First-principles data

In the lab, MgSe (Fm-3m) shows a density of 4.2 g/cm³ (rock salt). In the lab, MgSe (phase not stated) shows a cohesive energy of 662 kJ/mol (heats of formation). r2SCAN predicts that rock-salt magnesium selenide (Fm-3m) has a volumetric mass density of 4.20 g/cm^3, a formation energy ΔEcp relative to the most competing phases of 14 meV atom⁻¹ and a cohesive energy of 3.58 eV per atom.
r2SCAN gives In8Sc7MgTe16 (C2/m) a magnetic moment of 0.00 μ_B/atom.